Computed values

formula  symmetry  system  method  remark  result
formation of Sn(CH2)(CH3)3 and HCl from Sn(CH3)4 and a free Cl atom via gas-phase abstraction  -  -  CCSD(T)//ωB97X-D3(BJ)  the same calculation in ωB97M-V missed its lab check on activation energies; the saddle lies below the separated products; its basis overbinds saddles with such heavy atoms, so the barrier is probably too low  enthalpy barrier at 298 K with respect to the free reactants on the doublet potential energy surface -10.5 kJ/mol
TiN(001)/monoclinic ZrO2(010)/TiN(001) capacitor with excess oxygen (5.5 atoms/nm²)  -  Ti atom (bonded to 3 O at 1.91 to 2.14 Å and 4 N at 2.07 to 2.58 Å; bonded to the added O; 0.4 Å outside the electrode's outer plane) at O on N's site (in the electrode's outer plane) in a stack  PBEsol ΔSCF on r2SCAN geometries  atoms' shifts narrowly missed their lab check; one small model of the interface  ΔBE (Ti 2p, same atom, with defect minus without) 0.09 eV; initial-state Ti 2p binding energy shift relative to the same atom in the defect-free structure 0.31 eV; screening part of the defect-induced Ti 2p core-level shift (same atom, with vs. without the defect) -0.22 eV
hafnium carbide HfC  Fm-3m  under [111] uniaxial tensile stress  r²SCAN  -  tensile Cauchy stress σ at a strain of 15% 59.8 GPa
hydrogen interstitial (H_i) in a-In-Ga-Zn-O with In:Ga:Zn = 1:1:2  -  site-averaged  HSE06 + transition-state theory with r2SCAN prefactors  a learned potential made the glass; not checked against measurements; in r2SCAN it would probably ionise first at some sites  order of magnitude (log10) of the per-second rate of the lowest-barrier H hop among the metals at 100 °C, charge state -1 2.8
Br in place of one Si atom 5.4 Å below the Si-terminated C49-TiSi2(021) surface  -  axes a < c < b  RPBE on rescaled rev-vdW-DF2 geometries  the same calculation in rev-vdW-DF2 missed its lab check on pure metals; the real surface would probably be partly covered by its own adatoms  substitution energy of Br for Si (Br referenced to gas-phase HBr minus ½ H2, Si to solid Si) 3.45 eV
the aqueous cleavage of the Si-N bond of Si(NH2)3-NH2 (a cluster model of silicon nitride) by HF2⁻  -  no further explicit waters, etchant at 1 mol/L, associative path  ωB97M-V/SMD//B3LYP-D4  this method missed its lab check; with so few waters the separated reactants lie too high, so the etchant seems too reactive  ΔE_elec of the reactant complex vs. separated reactants -15.0 kJ/mol; ΔE‡_el (separated reactants → TS1, Si-F bond formation) 20.5 kJ/mol; electronic energy of the first intermediate (adduct) relative to the separated reactants -54.9 kJ/mol; electronic energy of the adduct intermediate IM2 with respect to the separated reactants -53.8 kJ/mol; electronic energy of TS2 (Si-N bond cleavage) relative to the separated reactants -24.5 kJ/mol; product complex (PC) electronic energy relative to infinitely separated reactants -89.9 kJ/mol
reaction Cu(hfac)(cod)* → Cu(hfac)* + cod* on Al/Cu-terminated θ-CuAl2(101)  -  cod: 1,5-cyclooctadiene, hfac: hexafluoroacetylacetonate  harmonic transition-state theory on r2SCAN+rVV10//rev-vdW-DF2  the same calculation in rev-vdW-DF2 missed its lab check on barriers; it probably has a faster way to split  log10(k1/s⁻¹), forward step, T = 200 °C 7.6; log10(k1/s⁻¹), forward step, T = 300 °C 8.7; log10(k1/s⁻¹), forward step, T = 400 °C 9.4; log10 of the backward rate constant in site⁻¹ s⁻¹ at 300 °C and unit coverages 5.0; reactive sticking coefficient at 300 °C (log10) 0.0
borophosphosilicate glass with three B and two P to 14 Si (modelled as Si28B6P4O75)  -  reaction P-O + H2S → P-SH + H-O of one molecule with one P-O bond, at one 1.57 Å bond picked for a low transition state and for a low product, with the attacked P bonded to 4 O, and the leaving O to 1 P and 1 Si at an angle of 151° to the bond  r2SCAN+rVV10  this method missed its lab check on reaction energies; the glass is a bond-switching model  energy of the product minus that of the free molecule plus the empty glass -0.10 eV
amorphous gallium-zinc oxide (2:1 Ga:Zn)  -  O atom (neighbours Ga at 1.83 Å (which has 4 O), Ga at 1.87 Å (5 O), Zn at 1.98 Å (4 O)), defect-free quenched configuration #3, spectral broadening 1 eV, measured ZnO peak used as the energy calibration standard  r2SCAN with a full core hole  not checked against measurements; a learned potential made the glass  absolute height of the 1st of 2 peaks in the oxygen K-edge absorption spectrum 1.14 Mb; O K-edge XANES peak height (absolute cross section, 2nd of 2 peaks) 0.94 Mb
P6₃mc phase of ZnO with 1.39% of its zinc atoms replaced by bismuth (5.9×10²⁰ cm⁻³)  -  neutral dopants in a periodic supercell, undoped r2SCAN lattice parameters, without SOC  TASK on r2SCAN geometries  not checked against measurements  electron–dopant scattering potential (rms matrix element × cell volume) for states 0.40 Å⁻¹ apart and 0.54 eV from the band edge 140 eV Å³
isolated slab with 6 metal-atom layers built from bulk P42/nmc Hf0.5Zr0.5O2 in the (101) orientation  -  indexed on a 3.6 × 3.6 × 5.2 Å cell, Hf and Zr in alternate planes, 1×2 cell, bare, doped with 2 La for Hf and 1 O vacancy per 90 Å² cell, dopants in the middle layers  r2SCAN on r2SCAN+rVV10 geometries  not checked against measurements; the doped film is only metastable; its sign can depend on which middle layer the dopants took  ΔE_vac(doped) − ΔE_vac(undoped), both taken as the originally higher-E_vac face minus the originally lower one 0.00 eV
a-Si2N2O with coverages of 1.7 nm⁻² for NH2, 3.4 nm⁻² for OH and 3.4 nm⁻² for NH  -  etch step (*NH)(*O)Si(OH)2 + H2O(g) + H2O(g) → (*NH)Si(OH)3 + *OH + H2O(g) (H2O breaking the Si-O back bond, with a second H2O as the proton's relay; once the site has reacted with 1 H2O), at the Si atom initially coordinated to three O at 1.62, 1.63 and 1.66 Å and one N at 1.71 Å, breaking the 1.66 Å bond, 1.18 nm² supercell  rev-vdW-DF2//r2SCAN+rVV10  not checked against measurements; one patch of a glass that a learned potential made; one site of one small amorphous model; the surface is metastable, as it has a lower form  E(slab with both reactants co-adsorbed) − E(slab) − ΣE(isolated molecules) -1.50 eV; reaction energy ΔE at the most favourable site found (isolated reactants to isolated products) -0.22 eV
the gas-phase dissociative ionization e⁻ + InMe(NEt2) → InMe⁺ + NEt2 + 2 e⁻  -  -  CCSD(T)//ωB97X-D3(BJ)  not checked against measurements  0 K thermochemical limit for the reaction 8.51 eV
Ta(110) with 3.3 Br/nm² on the terrace  -  etch step *TaBr + *Br → TaBr2(g) (the Ta is an adatom, and takes Br from the terrace), surface unit cell of 1.23 nm²  rev-vdW-DF2//r2SCAN+rVV10  not checked against measurements; its electronic state is in doubt; the open-shell product is less sure  ΔE_rxn including desorption of the products 5.79 eV
a-InGaZnO (In:Ga:Zn = 1:3:2)  -  Ga atom (with a share of the trapped electrons; neighbours O at 1.82, 1.86 and 2.05 Å; nearest metal In at 2.57 Å; 2.34 Å from the defect) at interstitial H (charge -1; as a hydroxyl; nearest metals Ga at 2.3 Å, Zn at 2.4 Å, Zn at 2.7 Å, In at 2.8 Å and Ga at 2.8 Å)  r²SCAN  not checked against measurements; a learned potential made the glass; metals trap two of the electrons, and in HSE06 such forms are almost never as stable as charge +1; includes a lasting rearrangement of the glass; without the cell's charged background, about 0.2 eV higher per unit of positive charge; with the core hole its sign may differ  initial-state chemical shift of the Ga 1s binding energy from its mean in the defect-free film 0.27 eV; Ga 1s binding energy shift without final-state effects, relative to the same atom in the absence of the defect 0.55 eV
O-deficient, Eu-doped monoclinic Hf0.5Zr0.5O2 (P21/c), 18.8% of cation sites holding Eu and 4.69% of O sites empty for charge neutrality  -  zero pressure, one Hf13Zr13Eu6O61 SQS  PBEsol  not checked against measurements; the polar phase is strongly distorted; a more distorted form of the stress-free polar phase is lower  energy difference from the polar Pca2_1 phase, E − E(Pca2_1) -20.5 meV per formula unit
Si(100)-(2×1), with one Br on each dimer atom  -  etch step (*Si)2SiBr2 + Br2(g) → (*Si)SiBr3 + *SiBr (Br2 breaking the Si-Si back bond; once the site has reacted with 1 Br2), 1.18 nm² cell  HSE06-D3(BJ)//r2SCAN+rVV10  not checked against measurements; includes the strain of a crowded layer; one ligand starts as a bridge to another atom  adsorption energy before reaction (negative if bound) -0.36 eV
hydrogen-terminated diamond(100) (2×1), a single H on every dimer atom  -  etch step H(g) → H (on its neighbour C), with the surface's C-C parted (the first reaction of H• near the C-C back bond of (*C)2(*CH)CH), surface unit cell of 1.01 nm²  RPBE//r2SCAN+rVV10  r2SCAN+rVV10 missed its lab check on barriers; another bond may react more easily; semilocal DFT tends to lower or remove radicals' barriers  reaction barrier with respect to the adsorbed reactant 1.52 eV; ETS relative to the separated reactants 1.61 eV; activation barrier in the reverse direction 0.78 eV; effective barrier, defined as the largest rise from any state to a later state 1.61 eV
Au at the Cu(111)/TaN(0001) coincidence interface with N-terminated WC-type TaN  -  one impurity atom per 0.66 nm², near-coincidence match of 4:3 surface cells, in-plane rotation 30°, misfit accommodated by straining TaN -0.6% and -0.6%  PBEsol  not checked against measurements; an idealized interface, with no sites tried inside the TaN  lowest segregation energy, referenced to a substitutional site in bulk Cu (negative values favour segregation) -0.04 eV
Al(hfac)Cl2 adsorbed on Al/Cu-terminated η2-CuAl(001) (axes b < c < a)  -  hfac: hexafluoroacetylacetonate  detailed balance with unit sticking on r2SCAN+rVV10//rev-vdW-DF2  the same calculation in rev-vdW-DF2 missed its lab check on binding energies  log10 k_des (s⁻¹) at 200 °C -16.3; log10 k_des (s⁻¹) at 300 °C -10.1; log10 k_des (s⁻¹) at 400 °C -5.8
protolytic cleavage of a ligand from Ga(CH3)3 by (CH3)2NNH2 yielding Ga(CH3N(CH3)NH)(CH3)2 and CH4 in the gas phase  -  -  r2SCAN-D4//ωB97X-D3(BJ)  -  298 K reaction enthalpy -75.1 kJ/mol
glassy InGaZnO4  -  Ga atom (bonded to 4 O; 2.93 Å from the defect) at an O vacancy holding one H (charge -1; as H on metal; the missing O was bonded to 1 In, 1 Ga and 1 Zn; nearest metals Zn at 1.7 Å, In at 1.9 Å, Ga at 2.3 Å, Ga at 2.6 Å and Ga at 3.1 Å)  r²SCAN  not checked against measurements; a learned potential made the glass; it may ionize in a larger cell; metals trap two of the electrons, and in HSE06 such forms are almost never as stable as charge +1; without the cell's charged background, about 0.2 eV higher per unit of positive charge; with the core hole its sign may differ  initial-state chemical shift of the Ga 1s binding energy from its mean in the defect-free film 0.04 eV; Ga 1s binding energy shift without final-state effects, relative to the same atom in the absence of the defect 0.07 eV
[As(C2H4NO2)2(OH)]⁰(aq)  -  seesaw, singlet, ligand bound by 2 amine N and 1 carboxyl O; ligand, in any protonation state: glycinate  ωB97M-V/SMD//B3LYP-D4 with no outer waters  -  As-O(carboxyl) bond order (Wiberg) 0.61; As-N(amine) bond order (Wiberg) 0.43; WBO(As–OH) 0.90
gaseous LuBr3  -  name: lutetium tribromide  binary-encounter-Bethe (BEB) theory on G0W0 levels//ωB97X-D3(BJ)  not checked against measurements  total ionisation cross section σ_ion for 100 eV electrons 15.8 Å²; total ionisation cross section σ_ion for 200 eV electrons 12.3 Å²; total ionisation cross section σ_ion for 500 eV electrons 7.41 Å²; total ionisation cross section σ_ion for 1000 eV electrons 4.70 Å²
alpha-quartz SiO2  P3221  hafnium incorporated on the silicon sublattice complexed with hafnium incorporated on the silicon sublattice, charge -1, spin 1/2, about C1 symmetry, nucleus: Si with 4 O at 1.58 to 1.63 Å, 5.15 Å from the atom with the most spin  PBEsol on HSE06 geometries  the isotropic part lacks core polarization  A_iso(²⁹Si) -14.9 MHz; ²⁹Si anisotropic HFCC A_aniso (A∥ = A_iso + 2A_aniso) -0.79 MHz
Be and Ti co-doped wurtzite AlN (16.7% and 16.7% of cation sites, respectively)  -  cell relaxed to zero stress, single Al32Be8Ti8N48 SQS, lowest-energy polarization inversion path found with no imposed uniformity, 48 f.u.  LDA  not checked against measurements  ΔEsw (switching barrier) 63.2 meV per formula unit
a-InGaZnO (In:Ga:Zn = 1:2:1)  -  In atom (bonded to 5 O at 2.10 to 2.21 Å), quenched structure 8, no defects  LAK on r2SCAN geometries  such values missed their lab check, which had only other elements; a learned potential made the glass  ¹¹⁵In quadrupole coupling C_Q (eQV_zz/h) 234 MHz
Al7BN8  Cm  carbon at an interstitial site, ordered phase of the alloy  r²SCAN  -  Bader charge on C for defect charge state q = +1 0.03 e
gas-phase abstraction Ti(CH3CH(CH3)O)4 + OH → Ti(CH3CH(CH2)O)(CH3CH(CH3)O)3 + H2O  -  -  ωB97M-V//ωB97X-D3(BJ)  -  Eckart tunnelling correction κ for the highest-energy TS at 100 °C 1; Eckart tunnelling correction κ for the highest-energy TS at 200 °C 1; Eckart tunnelling correction κ for the highest-energy TS at 300 °C 1; Eckart tunnelling correction κ for the highest-energy TS at 400 °C 1
Ru(CH2CHCHCH2)(CO)3(ads) → Ru(CH2CHCHCH)(CO)3(ads) + H(ads) on the Ru(0001) surface  -  -  harmonic transition-state theory on RPBE//rev-vdW-DF2  a ligand is bound by another atom than usual  log10(k1/s⁻¹), forward step, T = 200 °C 10.8; log10(k1/s⁻¹), forward step, T = 300 °C 11.3; log10(k1/s⁻¹), forward step, T = 400 °C 11.6; log10 of the backward rate constant in site⁻¹ s⁻¹ at 300 °C and unit coverages 7.7
wurtzite BeO  P63mc  Ag on Be's site  G0W0@r2SCAN + r2SCAN relaxation energies  less sure for a partly filled d or f shell; an unsure finite-size correction; the host's gap may be too narrow; not converged with the cell's size; not checked against measurements  trap level Et − Ev (3−/−) 10.03 eV
gas-phase dissociation Pt(CO)2(PMe3) → Pt(CO)(PMe3) + CO  -  -  ωB97M-V//ωB97X-D3(BJ)  not checked against measurements  bond strength (BDE, 0 K) 0.93 eV